Calculated properties

kesterite CZTS (under biaxial strain of -2.4% in the (001) plane) was studied in LDA+U, where its calculated lowest direct bandgap equals 0.499 eV.
Within HSE06, the rubidium calcium thorium oxide Rb2CaThO4 (P2/m) (under biaxial strain of +2.4% in the (010) plane) is found to have a calculated lowest direct bandgap of 4.544 eV.
Al3AsP2 (Imm2) (under biaxial strain of +1.5% in the (100) plane) was studied in B1WC, where its calculated lowest direct bandgap equals 2.233 eV.
Measurements on unstrained CuGaTe2 (chalcopyrite, I-42d) find a band gap of 1.23 eV. chalcopyrite CuGaTe2 (I-42d) (+1.5% uniaxial strain along [110]) was studied in PBEsol+D3(BJ), where its calculated lowest direct bandgap equals 0.485 eV.
GeInS3 (C2/m) (under biaxial strain of -2% in the (001) plane) was studied in HISS, where its calculated lowest direct bandgap equals 2.445 eV.
LaPbSbO6 (P312) (at 15 GPa) was studied in evGW0@PBEsol, where its calculated lowest direct bandgap equals 4.424 eV.
CaCdHgF6 (Imm2) was studied in DD-PBE0, where its calculated lowest direct bandgap equals 6.762 eV.
Within HISS, PbS2 (R-3m) (on the lattice of SnS2) is found to have a calculated lowest direct bandgap of 1.038 eV.
Within SCAN+rVV10, S7Se3Sn3Ti2 (P3m1) is found to have a calculated lowest direct bandgap of 0.492 eV.
Ba2GeO6Sn (P21) was studied in evGW0@PBEsol, where its calculated lowest direct bandgap equals 5.036 eV.
Within r2SCAN+D4, Bi3ClO4 (P4/mmm) (using the Bi3O4Br cell parameters) is found to have a calculated lowest direct bandgap of 2.005 eV.
Within MN15, YMoN3 (Ama2) (-1.5% biaxial strain in the (010) plane) is found to have a calculated lowest direct bandgap of 4.187 eV.